Cu2SiS3 (Cmc21) / r2SCAN / mean electron effective mass 0.57 electron masses
ordered In0.5Ga0.5P0.75As0.25 (Fmm2), substitutional Al impurity at the Ga site (AlGa), 1/8 substitution / r2SCAN / substitution energy -0.47 eV
CdSnSiO5 (C2/c), substitutional Ga impurity at the Si site (GaSi), 1/4 substitution / PBEsol / net spin moment of the cell 1 μB / largest spin moment on one atom 0.162 μB
Ni3Ge, (100)-oriented film, ≈9 Å thick, Ni → Cu substitution at the outermost Ni sites / r2SCAN / work function 4.76 eV